| formula | symmetry | system | theory | result |
|---|---|---|---|---|
| α-quartz SiO2 | P3221 | N on O's site next to S on O's site, charge 0, C1 symmetry, atom: the defect's N, with 2 Si as neighbours | RPBE at r²SCAN's lattice | single-atom (Einstein) wavenumber (stiffest axis, with all other atoms held) 993 cm-1 |
| 4H-silicon carbide | - | B substituting for C neighboring Cl substituting for C (B_C–Cl_C), 4H polytype, charge +2, Cs symmetry, atom: the defect's B, with 4 Si as neighbours | r²SCAN | single-atom (Einstein) wavenumber (stiffest axis, with all other atoms held) 890 cm-1; single-atom (Einstein) wavenumber (middle axis, with all other atoms held) 823 cm-1; single-atom (Einstein) wavenumber (softest axis, with all other atoms held) 730 cm-1 |